| Compound | Symmetry | Theory | Remark | Result |
|---|---|---|---|---|
| CaMg$_{2}$I$_{6}$ | C2/m, monoclinic | PBE+D3(BJ) | - | computed bandgap energy 3.48 eV |
| Mg$_{3}$ZnSi$_{4}$N$_{8}$ | R$\bar{3}$m, rhombohedral | GGA-PBEsol | - | computed bandgap energy 2.63 eV |
| K$_{6}$Au$_{2}$Si$_{5}$Ge$_{3}$ | Pm, monoclinic | WC | doubtful: it includes the strain energy of another functional's geometry | mixing enthalpy with respect to Pmmn K$_{3}$AuGe$_{4}$ and Pmmn K$_{3}$AuSi$_{4}$ 5.983 meV atom⁻¹ |
| SnMoSeS$_{3}$ | Pm, monoclinic | DFT-LDA | - | computed bandgap energy 0.00 eV |